Computed values

| Compound | Symmetry | System | Theory | Remark | Formation energy [eV per atom] | experimental value |
|---|---|---|---|---|---|---|
| PtAuNiGa | #129 | superlattice with a 1 + 1 repeat | LDA | doubtful: it includes the strain energy of another functional's geometry | -0.28 | - |
| TaWRh4Ni2 | #8 | superlattice with a 2 + 2 repeat | PET-OMat-S (machine-learned potential) | - | -0.37 | - |
| GdNiSn | #194 | - | PET-OMat-S (machine-learned potential) | - | -0.61 | - |
| Cu3Sn | #139 | - | vdW-DF3-opt1 | - | 0.05 | Cu3Sn (phase not stated): formation enthalpy -8 kcal/mol, or -0.087 eV/atom (298 K) |
| Pd3Al | #221 | - | r2SCAN+rVV10 | doubtful: it includes the strain energy of another functional's geometry | -0.61 | - |
| rutile-type CoF2 | - | - | LDA | doubtful: it includes the strain energy of another functional's geometry | -1.70 | formation enthalpy -671.5 kJ/mol, or -2.32 eV/atom (298.15 K) |
| MgMnSe2 | #129 | superlattice with a 4 + 4 repeat | r2SCAN | not the ground state | -1.17 | - |
| Fe2ZnSi | #123 | - | PET-OMat-S (machine-learned potential) | - | -0.18 | - |